Crystal & Symmetry & Theory & Electron density of states mass [m_e] & Effective density of conduction states at 300 K [per cm³] & Distance to the next conduction band [eV] & Hole mass [m_e] & Hole density of states mass [m_e] & Effective density of valence states at 300 K [per cm³] \\
\hline
Li5AgSe3 & C2/c & r²SCAN & 0.27 & 3.4e+18 & 0.56 & 0.81 & 1.4 & 4.2e+19 \\